Calculated properties

Calculations on polar orthorhombic (Pca21) HfO2 with La on 6.25% of the cation sites and Ta on 6.25% of the cation sites ((001) film at -2% biaxial strain, one quasi-random Hf28La2Ta2O64 cell, uniform polarization reversal with oxygen crossing the cation planes, through Pbcm) with LDA (remark: not checked against measurements) yield a ferroelectric switching energy barrier of 136.1 meV per formula unit, a reaction energy of polarization switching, E_final − E_initial, without dopant rearrangement of 0.2 meV per formula unit and a Ps = ΔP/2 along the c axis of 68.6 μC cm⁻². With PBEsol, we obtain for wurtzite Al0.75Sc0.25N with silicon substituted on 6.25% of cation sites and a compensating cation-vacancy concentration of 2.08% of cation sites (biaxially strained (-2%) (0001) film, single Al32Sc12Si3N48 SQS, coherent polarization reversal through the layered hexagonal phase) (remark: not checked against measurements) a ferroelectric switching energy barrier of 377.3 meV per formula unit, a reaction energy of polarization switching, E_final − E_initial, without dopant rearrangement of -2.4 meV per formula unit and a Ps = ΔP/2 along the c axis of 126.7 μC cm⁻². Calculations on polar o-Hf0.5Zr0.5O2 with 6.25% of the cations replaced by Tm and 1.56% of the O sites left vacant as compensation (zero stress, single Hf15Zr15Tm2O63 SQS, lowest-energy unconstrained switching path found, 32 f.u. reversed) with HSE06 on r²SCAN+rVV10 geometries (remark: not checked against measurements) yield a ferroelectric switching energy barrier of 39.2 meV per formula unit. Calculations on Ca-substituted wurtzite Zn0.67Mg0.33O (16.7% cation-site substitution) (zero stress, single Zn24Mg16Ca8O48 SQS, lowest-energy unconstrained switching path found, 48 f.u. reversed) with PBEsol (remark: not checked against measurements; its saddle is one of uniform reversal) yield a ferroelectric switching energy barrier of 25.3 meV per formula unit.